First-principles data

Q: What does AM05 give for FeGe2 (I4/mcm) (at 6 GPa)?
A: The total magnetic moment per atom is 0.36 μ_B/atom.

Q: What does PBEsol+SOC give for VPd3 (Pm-3m)?
A: The total magnetic moment per atom is 0.30 μ_B/atom.

Task: estimate the LDA result for LaFeMnSi₂ (I-4m2).
Answer: total magnetic moment per atom 0.45 μ_B/atom

Task: estimate the MS0 result for NaRhF₆ (R-3) ((0001) biaxial strain, ε∥ = -2.4%, ε⊥ = 0).
Answer: total magnetic moment per atom 0.25 μ_B/atom

Task: estimate the MGGAC result for FePdCu₂ (P4mm) (uniaxial [100] strain of -1%).
Answer: total magnetic moment per atom 0.83 μ_B/atom

Q: What does r2SCAN+SOC give for Y₃Co₂Ga (P4/mmm) (remark: doubtful)?
A: The total magnetic moment per atom is 0.24 μ_B/atom.

Task: estimate the r²SCAN result for FePt₄ (C2/m).
Answer: total magnetic moment per atom 0.81 μ_B/atom

Q: What does r²SCAN give for LaIrCoO₆ (P312)?
A: The total magnetic moment per atom is 0.33 μ_B/atom.